DFT results

formula	space group	case	theory	remark	result
CrHf3N3	P4/mmm	-	DFT-r2SCAN	-	bulk modulus 260 GPa
Ba2ZnAs2	Ibam	-	the RPA on formation and cohesion (on r²SCAN's orbitals)	from grey As	formation energy by the RPA -1.13 eV per atom
BiGaO3	R3c	-	DFT-r2SCAN	-	density 8.95 g/cm³; energy above competing phases 51 meV/atom; cohesive energy 4.38 eV/atom
K2PtO4	I4/mmm	-	DFT-HSE06	-	calculated least direct gap 1.03 eV
AuRuF7	P-1	-	r²SCAN+rVV10	-	largest atomic moment 1.07 μB; magnetisation 0.00 T; lead of parallel spins over the best other order -8 meV per magnetic atom
LiBi2AsTe2	P-3m1	-	r²SCAN+rVV10	-	net magnetic moment 0.00 μB per atom
Cd4Zn7CoMo12O48	P1	-	r²SCAN+U	the magnetic order is undecided	largest atomic moment 2.50 μB; magnetisation 0.01 T; lead of parallel spins over the best other order 0.0 meV per magnetic atom
AgHg2InTe4	P-42m	(001) facet	r²SCAN+rVV10	-	ionization potential 5.31 eV